Computed values

- rock-salt LaSe (space group Fm-3m): DFT-r2SCAN G 34 GPa, elastic modulus 88 GPa
- K₃SbS₃ (space group P2₁3, cubic): r²SCAN+rVV10 G 11 GPa, elastic modulus 27 GPa
- Pr₄Ni₂InB₆ (space group R-3m, rhombohedral): DFT-r2SCAN G 67 GPa, elastic modulus 163 GPa
- Sn₃MoO₆ (space group C2/c, monoclinic): r²SCAN+rVV10 G 19 GPa, elastic modulus 47 GPa
- hexagonal MnPtGa: DFT-r2SCAN G 49 GPa, elastic modulus 132 GPa
- Ca₂Rh₃Al (space group R-3m, rhombohedral): DFT-r2SCAN G 46 GPa, elastic modulus 122 GPa
- ScNbNi₂Ge₂ (space group R3m, rhombohedral): DFT-r2SCAN G 88 GPa, elastic modulus 221 GPa
- Mg₃WO₆ (space group R-3, rhombohedral): DFT-r2SCAN G 73 GPa, elastic modulus 188 GPa